formula, symmetry, system, theory, result
antifluorite Rb2Se, Fm-3m, +1.6% biaxial strain in the (110) plane, r²SCAN+D3(BJ)-ATM, "lowest zone-center optical phonon frequency (negative if imaginary) 75.99 cm^-1; mean high-frequency relative permittivity 3.102; n_avg (long-wavelength limit, mean over directions) 1.761"
CdZn₃STe₃, "Pmm2, no. 25", -, Stillinger-Weber (force field), lowest zone-center optical phonon frequency (negative if imaginary) 59.70 cm^-1
cubic perovskite LaAlO₃, -, -1% biaxial strain in the (001) plane, GGA-PBE, lowest zone-center optical phonon frequency (negative if imaginary) 142.9 cm^-1
Zr₄S₂Se₃Te₃, "P3m1, no. 156", -, PBE+D3(BJ), lowest zone-center optical phonon frequency (negative if imaginary) 13.93 cm^-1
Bi₂Te₂Se, "R3̄m, no. 166", -4.5% biaxial strain in the (0001) plane, GFN1-xTB (tight binding), lowest zone-center optical phonon frequency (negative if imaginary) 40.25 cm^-1
β-InSe, P63/mmc, -, MACE-MPA-0+D3(BJ) (machine-learned potential), lowest zone-center optical phonon frequency (negative if imaginary) 16.33 cm^-1
KPb2PCl2, P-6m2, at 8 GPa, GGA-PBEsol, lowest zone-center optical phonon frequency (negative if imaginary) 58.83 cm^-1
In₂GaAlS₅O, "Cm, no. 8", -, SevenNet-l3i5 (machine-learned potential), lowest zone-center optical phonon frequency (negative if imaginary) 41.74 cm^-1
Na₂Li₂OTe, "R3̄m, no. 166", -, GGA-PBEsol, lowest zone-center optical phonon frequency (negative if imaginary) -262.3 cm^-1
hcp Li, P63/mmc, -, r²SCAN, lowest zone-center optical phonon frequency (negative if imaginary) 122.9 cm^-1
Sn₂GeSe₆, "P3̄1m, no. 162", +2.4% biaxial strain in the (0001) plane, MACE-MPA-0+D3(BJ) (machine-learned potential), lowest zone-center optical phonon frequency (negative if imaginary) 47.58 cm^-1
GaBNAs, "P3m1, no. 156", on the lattice of GaBNP, GGA-PBEsol, lowest zone-center optical phonon frequency (negative if imaginary) 102.9 cm^-1